DFT results

Crystal, Symmetry, Case, Theory, Result
tetragonal zircon bismuth orthovanadate, I4₁/amd, "(100) surface, 3.7 Å thick film", HSE06 hybrid DFT, surface energy 0.32 J/m2
PdPtNi₄B₂ (palladium platinum nickel boride), Amm2, -, r2SCAN meta-GGA, volume 10.3 Å³/atom